Computed values

crystal & case & theory & remark & ⁷¹Ga quadrupole coupling constant (C_Q) [MHz] \\
\hline
amorphous In-Ga oxide (In:Ga = 1:5) & Ga atom (bonded to 4 O; to 5 O without the defect; 3.37 Å from the defect) at an O vacancy (charge +2; the missing O was bonded to 3 Ga; nearest metals Ga at 2.1 Å, Ga at 2.5 Å, Ga at 2.8 Å, Ga at 3.1 Å and Ga at 3.2 Å) & LAK on r2SCAN geometries & such values missed their lab check; a learned potential made the glass; the sign means little, as η is near 1 & -18.1 \\